DFT results

| Compound | Symmetry | System | Method | Mean distance to the nearest neighbour [Å] | Distance between the film's outermost nuclei [Å] | Shortest distance between two atoms [Å] |
|---|---|---|---|---|---|---|
| SrTa$_2$O$_6$ | No. 12 | (010) surface, 5.8 Å film | HSE06 hybrid DFT | 1.916 | 4.743 | 1.764 |
| CuZn$_2$Al | No. 59 | (100) surface, 8.6 Å film | r2SCAN meta-GGA | 2.602 | 6.755 | 2.574 |